DFT results

formula  space group  case  functional  remark  result
MnPtCoPd  P4mm  -  vdW-DF-C09  not the ground state  net magnetic moment μ 1.59 μ_B/atom
lanthanum iron scandium oxide (La2FeScO6)  P4/mmm, tetragonal  -  GGA-PBEsol  -  lattice parameter a 3.939 Å; c lattice constant 7.748 Å; ρ 6.557 g/cm^3; mean NN distance 2.080 Å; shortest Fe–neighbor distance in the first coordination shell 1.843 Å; d_max from Fe to its first coordination shell 1.969 Å
ordered Hf0.5Ti0.5O2  Cm, monoclinic  -1% uniaxial strain along [010]  PET-OMat-S (machine-learned potential)  -  energy difference ΔE with respect to the unstrained lattice 0.820 meV per atom; applied uniaxial stress (σ > 0 for tension) -1.961 GPa
barium cobalt germanide (Ba7Co4Ge9)  Fmm2, orthorhombic  -  GGA-PBE  -  heat of formation -0.39 eV per atom